DFT results

At the optB88-vdW level, orthorhombic FeNiB (space group Fmmm, #69) ((010)-plane biaxial strain: -2%) shows a density of electronic states g(E) within roughly 0.2 eV on either side of the Fermi level of 0.840 states/eV per atom, a spin polarisation of the electronic states near the Fermi level of -10.07 % and a highest spin moment of any atom of 1.632 μB. At the PBE+D3(BJ) level, tetragonal AgSbF2Br2 (space group P4mm, #99) shows a density of electronic states g(E) within roughly 0.2 eV on either side of the Fermi level of 0.088 states/eV per atom. At the PBE level, monoclinic SiSn (space group Cm, #8) shows a density of electronic states g(E) within roughly 0.2 eV on either side of the Fermi level of 0.054 states/eV per atom. According to r2SCAN, orthorhombic HfZr2TiN4 (space group Pmm2, #25) ((001)-plane biaxial strain: -1.5%) has a density of electronic states g(E) within roughly 0.2 eV on either side of the Fermi level of 0.345 states/eV per atom, an E_strained − E_unstrained of 9.184 meV atom⁻¹ and a ⟨σ_∥⟩ (tension positive) of -8.536 GPa. According to PBEsol, monoclinic TiNbVSi6 (space group P2, #3) has a density of electronic states g(E) within roughly 0.2 eV on either side of the Fermi level of 0.297 states/eV per atom. According to LDA, tetragonal SiIn (space group I-4m2, #119) has a density of electronic states g(E) within roughly 0.2 eV on either side of the Fermi level of 0.449 states/eV per atom and a mean magnitude of the group velocity on the Fermi surface of 10.88 10⁵ m/s. At the BLYP level, Ta (space group Im-3m) shows a density of electronic states g(E) within roughly 0.2 eV on either side of the Fermi level of 1.433 states/eV per atom and a mean magnitude of the group velocity on the Fermi surface of 5.725 10⁵ m/s. According to PBEsol, ZrCrN2 (space group P-6m2) (remark: doubtful) has a density of electronic states g(E) within roughly 0.2 eV on either side of the Fermi level of 0.456 states/eV per atom.